Simulation summary

Q: What does HSE06 hybrid DFT give for a vacancy of O next to a vacancy of O in HfO2 (Pca21) (charge +1, spin 1/2, on the O site with 3 Hf at a mean 2.10 Å and the O site with 4 Hf at a mean 2.18 Å, about C1 symmetry, nucleus: O with 3 Hf at 2.05 to 2.13 Å, 3.22 Å from the atom with the most spin) (remark: the electron may be partly the host's own)?
A: The p-orbital spin population in the atom's PAW sphere is 0.016 electrons.

Task: estimate the HSE06 hybrid DFT result for interstitial F paired with a Ga vacancy in hexagonal GaN (charge -1, spin 1/2, about C1 symmetry, nucleus: N with 3 Ga at 1.91 to 1.93 Å, with the most spin).
Answer: p-orbital spin population in the atom's PAW sphere 0.551 electrons

Task: estimate the HSE06 hybrid DFT result for Mn replacing Si in β-Si3N4 (charge +1, spin 1, about Cs symmetry, nucleus: N with 1 Mn at 1.77 Å and 2 Si at 1.77 Å, 1.77 Å from the atom with the most spin).
Answer: p-orbital spin population in the atom's PAW sphere -0.016 electrons

Q: What does HSE06 hybrid DFT give for Ge on Hf's site in HfZrO4 (Pc) (polar orthorhombic phase, Hf and Zr in alternate (001) planes, charge +1, spin 1/2, about C1 symmetry, nucleus: O with 1 Ge at 1.98 Å, 1 Hf at 2.09 Å and 1 Zr at 2.24 Å, 2.32 Å from the atom with the most spin)?
A: The p-orbital spin population in the atom's PAW sphere is 0.223 electrons.

Q: What does HSE06 hybrid DFT give for C replacing Al in corundum (Al2O3) (charge +3, spin 1, about C1 symmetry, nucleus: O with 3 Al at 1.88 to 2.00 Å, with the most spin, mean of 2 alike)?
A: The p-orbital spin population in the atom's PAW sphere is 0.618 electrons.

Task: estimate the HSE06 hybrid DFT result for a Zn vacancy paired with Sn replacing Zn in wurtzite ZnO (charge +1, spin 1/2, about C1 symmetry, nucleus: O with 3 Zn at 2.00 to 2.01 Å, with the most spin).
Answer: p-orbital spin population in the atom's PAW sphere 0.686 electrons

Task: estimate the HSE06 hybrid DFT result for interstitial Cu paired with N replacing O in alpha-quartz SiO2 (charge -1, spin 1/2, about C1 symmetry, nucleus: O with 2 Si at 1.60 to 1.74 Å and 1 Cu at 2.36 Å, 2.36 Å from the atom with the most spin) (remark: this charge is never the stable one).
Answer: p-orbital spin population in the atom's PAW sphere 0.124 electrons

Q: What does HSE06 hybrid DFT give for a Zn-on-Ga antisite paired with a Zn-on-Ga antisite in InGaZnO4 (P2/m, No. 10) (Ga and Zn ordered in rows, charge -1, spin 1/2, about Cs symmetry, nucleus: O with 1 Zn at 1.98 Å and 3 In at 2.17 Å, 2.87 Å from the atom with the most spin)?
A: The p-orbital spin population in the atom's PAW sphere is 0.030 electrons.

Q: What does HSE06 hybrid DFT give for Fe on Zr's site in monoclinic ZrO2 (P21/c) (charge 0, spin 2, about C1 symmetry, nucleus: O with 1 Fe at 1.82 Å and 2 Zr at 2.15 to 2.20 Å, 1.82 Å from the atom with the most spin) (remark: the ground state is unsure)?
A: The p-orbital spin population in the atom's PAW sphere is 0.041 electrons.

Q: What does HSE06 hybrid DFT give for Fe replacing Ga in β-Ga2O3 (charge +1, spin 2, on the Ga site with 6 O at a mean 2.00 Å, about C1 symmetry, nucleus: O with 3 Ga at 1.90 to 2.18 Å and 1 Fe at 1.91 Å, 1.91 Å from the atom with the most spin) (remark: the ground state is unsure)?
A: The p-orbital spin population in the atom's PAW sphere is -0.038 electrons.

Task: estimate the HSE06 hybrid DFT result for Sc on In's site in bixbyite In2O3 (Ia-3) (charge +1, spin 1/2, on the In site with 6 O at a mean 2.19 Å, about C1 symmetry, nucleus: O with 1 Sc at 2.19 Å and 3 In at 2.21 to 2.52 Å, with the most spin).
Answer: p-orbital spin population in the atom's PAW sphere 0.603 electrons

Task: estimate the HSE06 hybrid DFT result for F on O's site next to interstitial H in Si2N2O (Cmc21) (charge -1, spin 1/2, about Cs symmetry, nucleus: N with 3 Si at 1.71 to 1.79 Å, 1.79 Å from the atom with the most spin, mean of 2 alike) (remark: this charge is never the stable one).
Answer: p-orbital spin population in the atom's PAW sphere 0.019 electrons

Task: estimate the HSE06 hybrid DFT result for Cu replacing Ti in rutile (TiO2) (charge 0, spin 3/2, about C1 symmetry, nucleus: O with 1 Cu at 1.97 Å and 2 Ti at 2.14 to 2.17 Å, 1.97 Å from the atom with the most spin) (remark: a lower, rearranged state exists).
Answer: p-orbital spin population in the atom's PAW sphere 0.840 electrons